DFT results

| Formula | Symmetry | System | Functional | Result |
|---|---|---|---|---|
| Ca2Pt2GaSn3 | Cm | (010) surface, 4.4 Å film | DFT-PBEsol | mean nearest-neighbour (NN) spacing 2.698 Å; slab thickness d between the centres of the outermost atoms 2.723 Å; separation of the closest pair of atoms 2.515 Å |
| Sc2ZnN(001) | Cmcm | 6.6 Å slab | DFT-HSE06 | computed VBM–CBM gap 0.0 eV |